| Formula | Space group | System | Theory | Remark | Energy relative to the C2 order [meV/atom] |
|---|---|---|---|---|---|
| Hg2Sn2AsSb3 | Amm2 | - | DFT-HSE06 | doubtful: it includes the strain energy of another functional's geometry | 49.24 |
| Li2Al2SeS3 | Amm2 | P1 order with 50% unlike pairs | DFT-r2SCAN | - | 132.5 |